Simulation summary

r2SCAN meta-GGA run on vanadium aluminum carbide (V2AlC) [P6_3/mmc], Mg diffusing interstitially (remark: a structure wasn't relaxed in its final electronic state) finished: local magnetic moment on Mg in the transition state = 0 Bohr magnetons, relaxation volume at the saddle point = 18.8 Å3, shortest Mg–Al separation in the transition-state geometry = 2.27 Å, shortest Mg–V separation in the transition-state geometry = 2.66 Å
harmonic transition-state theory on RPBE//rev-vdW-DF2 run on Hf(NH2)F2*-to-Hf(HF)(NH)F* step over the Hf/N-terminated HfN(100) facet (remark: no saddle, and the path may rise further) finished: lg(k_fwd/s⁻¹) at 200 °C = -16.1, lg(k_fwd/s⁻¹) at 300 °C = -10.8, lg(k_fwd/s⁻¹) at 400 °C = -7.1, decadic logarithm of the backward rate coefficient in s⁻¹ at 300 °C = 6.9
r2SCAN on HSE06 geometries run on hexagonal La2O3 [P-3m1], Hf on La's site next to interstitial O, charge 0, spin 1/2, about Cs symmetry, nucleus: Hf with 5 O at 2.00 to 2.11 Å, part of the defect, 3.32 Å from the atom with the most spin (remark: this charge is never the stable one; the isotropic part lacks core polarization) finished: isotropic hyperfine coupling constant of ¹⁷⁷Hf = -8.86 MHz, dipolar ¹⁷⁷Hf hyperfine coupling constant T (A∥ = a_iso + 2T) = 1.85 MHz
HSE06 on r2SCAN+rVV10 geometries run on monoclinic (P21/c) ZrO2 with N on 1.56% of the anion sites and F on 1.56% of the anion sites, Zr32O62NF periodic cell, no epitaxial constraint, relaxed lattice (remark: not checked against measurements) finished: highest occupied electronic level measured from that of the polar Pca2_1 structure, with energies lined up at the anions = 0.00 eV, CBO with respect to the polar Pca21 phase, aligned at the anions = -0.27 eV
r2SCAN on HSE06 geometries run on HZO (HfZrO4) [Pc], Hf-site W complexed with Hf-site Y (W_Hf–Y_Hf), polar orthorhombic phase, Hf and Zr in alternate (001) planes, charge 0, spin 1/2, about C1 symmetry, nucleus: O with 1 W at 2.00 Å, 2 Zr at 2.15 to 2.27 Å and 1 Hf at 2.36 Å, 2.0 Å from the atom with the most spin (remark: in a test radical the isotropic part was over 25% off the all-electron value) finished: isotropic ¹⁷O HFCC = -1.25 MHz, anisotropic part b of the ¹⁷O hyperfine interaction (A∥ = a_iso + 2b) = -3.89 MHz
r2SCAN meta-GGA run on Ta [P42/mnm], Be migration by the interstitial mechanism finished: beryllium Bader net charge in the minimum-energy state = 0.41 e, magnetic moment of the beryllium atom in the minimum-energy configuration = 0 Bohr magnetons, ground-state relaxation volume = 9.9 Å3, d_min(Be-Ta) in the lowest-energy configuration = 2.17 Å
r2SCAN meta-GGA run on substitutional Ti on Ru sites at the RuAl(110)/3C-SiC(111) interface (Si-terminated SiC), solute on the most compressed Ru site, one per 1.64 nm², 13:20 cell match, 16.1° rotation, SiC strain 0.8% and -1.3% (remark: not checked against measurements; an idealized interface, with no sites tried inside the SiC; the host has moments that may be an artifact) finished: segregation energy from substitutional solution in the RuAl bulk (negative when the solute is bound) = 0.30 eV
r2SCAN meta-GGA run on amorphous multicomponent oxide with In, Ga and Zn cations in a mole ratio of 1:3:6, Ga atom (bonded to 4 O; 2.43 Å from the defect) at interstitial H (charge -1; as a hydroxyl; nearest metals Zn at 2.4 Å, Ga at 2.4 Å, Ga at 2.6 Å, Ga at 2.8 Å and Zn at 3.1 Å) (remark: such values missed their lab check; a learned potential made the glass; metals trap two of the electrons, and in HSE06 such forms are almost never as stable as charge +1) finished: quadrupole interaction constant C_Q of the ⁷¹Ga nucleus = -25.7 MHz, asymmetry η_Q of the quadrupole coupling tensor = 0.64
HSE06 hybrid DFT run on alpha-Al2O3 [R-3c], Zr on Al's site next to Zr on Al's site, charge -1, spin 1/2, about Ci symmetry, nucleus: Al with 6 O at 1.74 to 2.05 Å, 3.33 Å from the atom with the most spin, mean of 2 alike (remark: the isotropic part lacks core polarization) finished: a_iso(²⁷Al) = 17.7 MHz, ²⁷Al anisotropic hyperfine constant b (A∥ = a + 2b) = 1.07 MHz
RPBE//rev-vdW-DF2 run on CH2NC adsorbed on the TiSi2 (131) facet terminated by silicon and titanium (C54 structure, a axis shortest, c axis longest) (remark: the same calculation in rev-vdW-DF2 missed its lab check) finished: energy of formation from CH4(g), NH3(g) and H2(g) = 3.55 eV
HSE06 ΔSCF run on SiO2 film on Si3N4, O atom (bonded to 2 Si at 1.61 Å with an angle of 149°; 4.4 Å from the defect's centre; 3.8 Å into the amorphous SiO2 from the interface) at a Si dangling bond (backed by two N and one O) with added O (charge -1; 0.1 Å into the amorphous Si3N4 from the interface) in a stack (remark: atoms' shifts narrowly missed their lab check; one small model of the interface; a lower structure may be missing) finished: O 1s core-level shift with respect to the mean binding energy in the interior of a-SiO2 without the defect = -0.51 eV
ωB97M-V//ωB97X-D3(BJ) run on gaseous TiEt4, name: tetraethyltitanium finished: weight of Ti-centered 3d orbitals in the relaxed anion's excess-electron orbital = 92 %, r_rms of the extra electron's orbital in the relaxed anion = 1.2 Å
ωB97X-D3(BJ) run on pre-reactive complex for gas-phase ligand exchange between PtF6 and Al(CH3)2Cl to form PtClF5 and Al(CH3)2F, triplet state finished: Al–F distance (bond formed in the reaction) = 1.84 Å, Al–F Mayer BO (bond made in the reaction) = 0.60
HSE06 hybrid DFT run on substitutional boron on the carbon site in the vicinity of the polar-face 4H-SiC/SiO2 interface, 6.4 Å deep in 4H-SiC, interface 1, Si-face (0001) 4H-SiC/SiO2 (remark: one site in one model; shallow levels aren't counted) finished: trap charge state in equilibrium with E_F at E_v of 4H-SiC = 1 e, lowest-formation-energy charge state at the 4H-SiC conduction band minimum = -1 e
HSE06 ΔSCF on r2SCAN+rVV10 geometries run on bare (001) surface of monoclinic HfO2, C atom (bonded to H, 2 C and Ru, and to Hf of the surface; one of 2 alike) of intact adsorbed Ru(EtCp)2, adsorbed at a surface density of 0.95 × 10¹⁴ per cm² (remark: its lab check passed, but had no case like this; the surface is metastable, as it has a lower form; partly dissociated, with a bond stretched by over 18%; a bond of the surface opens) finished: C 1s binding energy (referenced to the vacuum level of the adsorbate-free surface, calibrated to one measured line) = 290.10 eV
optB88-vdW on rev-vdW-DF2 geometries run on pristine TiC(100), ordered monolayer of the carboxylic acid C13H26O2 (R-COOH → RCOO* + ½ H2, R = dodecyl), grafting density 3.57 molecules/nm², 1 per simulation cell (remark: this kind of calculation missed its lab check; such changes were mostly too negative; noisy by about 0.05 eV) finished: work function difference (coated minus uncoated) = -0.39 eV